Computed values

Cu8GeS6 (space group Pmn21, orthorhombic) by r²SCAN => electron density of states mass 0.28 m_e, effective density of conduction states at 300 K 3.7e+18 per cm³, distance to the next conduction band 0.16 eV, hole mass 1.8 m_e, hole density of states mass 1.6 m_e, effective density of valence states at 300 K 5.1e+19 per cm³
Pd6Cu5In (space group Cmmm, orthorhombic) by r²SCAN (remark: metallic, and in good metals electrons carry most of the heat) => bulk over shear modulus 3.18, longitudinal sound speed 4.70 km/s, transverse sound speed 2.21 km/s, mean sound speed 2.49 km/s, Debye temperature 309 K, minimum lattice thermal conductivity 0.88 W/(m K)
Sr2SnSe4 (space group Ama2, orthorhombic) by r2SCAN+rVV10 shifted to the HSE06 gap => onset of direct absorption at 1 per μm 2.95 eV, calculated onset above band gap 0.07 eV, onset of direct absorption at 10 per μm 3.20 eV, direct absorption at 589 nm 0.00 per μm, efficiency of an ideal solar cell 0.5 μm thick by direct absorption 5.2 %
RuPtAl2 (space group Fm-3m) by r²SCAN => elastic constant (C11) 355 GPa, elastic constant (C12) 156 GPa, elastic constant (C44) 126 GPa
Hg2SeAt (space group C2, monoclinic) by r2SCAN+rVV10 => mean Bader basin volume (Hg) 28.1 Å³, mean Bader basin volume (Se) 29.8 Å³, mean Bader basin volume (At) 48.0 Å³
Ca2Pt2In (space group Immm, orthorhombic) by r²SCAN => states at the Fermi level per eV per atom of its element (Ca 3d) 0.24, states at the Fermi level per eV per atom of its element (Pt 5d) 0.20, states at the Fermi level per eV per atom of its element (In 5s) 0.054, states at the Fermi level per eV per atom of its element (In 5p) 0.77
ScFeCo4 (space group F-43m, cubic) by r²SCAN => mean Bader basin volume (Sc) 9.9 Å³, mean Bader basin volume (Fe) 13.5 Å³, mean Bader basin volume (Co) 13.1 Å³
Ca3Zn2In2 (space group Cmmm, orthorhombic) by r²SCAN => colour CIELAB (L*) 82, colour CIELAB (a*) 4, colour CIELAB (b*) 5, colour CIELAB (C*) 6
RhSbTe4 (space group P2/m) by r2SCAN+rVV10 => interband ε2 (0.5 eV) 50, interband ε2 (0.75 eV) 23, interband ε2 (1 eV) 26, interband ε2 (1.25 eV) 39, interband ε2 (1.5 eV) 33, interband ε2 (2 eV) 32
Ba2PdPt2 (space group C2/c) by r²SCAN => reflectance (450 nm) 42 %, reflectance (550 nm) 44 %, reflectance (633 nm) 45 %, reflectance (650 nm) 45 %
Hf2ZrGa (space group P4/mmm, tetragonal) by r²SCAN => width of hyperbolic range 0.00 eV, mean interband ε2 from 800 to 2500 nm 50
BaLaB12 (space group P4/mmm, tetragonal) by r²SCAN => nearest neighbours (B–B) 1.67 Å, nearest neighbours (La–B) 3.07 Å, nearest neighbours (Ba–B) 3.10 Å